Calculated properties

| compound | symmetry | theory | result |
|---|---|---|---|
| Ca₂AgRh₃O₈ | R3m, no. 160 | DFT (r2SCAN) | largest on-site spin moment (sphere-integrated) 0.31 μ_B |
| NaCaInBr₆ | P-31c, no. 163 | hybrid DFT (HSE06) | calculated Eg^dir 3.77 eV; calculated band gap with SOC 3.69 eV |
| C₁₅H₁₃N₃O₂ | P-1, no. 2 | r2SCAN+rVV10 | band gap pressure coefficient -55.2 meV/GPa; calculated ∂Eg/∂(ln V) 0.62 eV; calculated derivative of the smallest direct gap with respect to ln V 0.60 eV; B 11.2 GPa |
| C₁₄H₂₄F₄N₄Ti | P-1, no. 2 | r2SCAN+rVV10 | hole effective mass at 10° from the c axis 2.9 m_0; mh* at 21° from [011] 14 m_0 |